Simulation summary

According to r2SCAN0, alpha-B2O3 has a magnetic moment per atom of 0.00 Bohr magnetons per atom. At the r²SCAN level, CoIn2Pr (space group Cmmm, orthorhombic) (remark: 4f moments left out) shows a magnetic moment per atom of 0.00 Bohr magnetons per atom. According to r²SCAN, Be2CdO3 (space group P61, hexagonal) has a magnetic moment per atom of 0.00 Bohr magnetons per atom. At the r²SCAN level, BaF8W (space group P212121, orthorhombic) shows a magnetic moment per atom of 0.00 Bohr magnetons per atom.